Simulation summary

inward diffusion of C at the Rh(100) surface, 1.7 C atoms/nm², from its most stable site on the surface to that up to 2.15 Å deep | r2SCAN+rVV10 on rescaled rev-vdW-DF2 geometries | ZPE-uncorrected overall barrier 1.98 eV